2H-VS2 by r2SCAN+rVV10 => mass density 3.59 g/cm^3, ΔE vs. competing phases 14 meV/atom, cohesion energy 4.75 eV atom⁻¹